crystal  system  method  remark  O 1s core-electron binding energy shift (ΔCEBE) relative to O bonded to C and Si in the free TEOS molecule [eV]
clean (001) face of HfO2 in the monoclinic phase  O atom (in C6H15O3Si; bonded to C and Si, and to Hf of the surface; O-C 1.45 Å, O-Si 1.63 Å, O-surface Hf 2.68 Å) of reacted Si(OEt)4 (split into C6H15O3Si (on Hf and O) and C2H5O (on Hf)), surface coverage 0.95 nm⁻²  HSE06 ΔSCF on r2SCAN+rVV10 geometries  not checked against measurements; the surface is metastable, as it has a lower form; other products may be lower  1.21